Calculated properties

VInO4 (I41/a), ε_[110] = +0.75%, uniaxial | PBEsol | CBM effective mass 1.13 mₑ
Al3Ga2In2As7 (I-4m2) | PBE | CBM effective mass 0.04 mₑ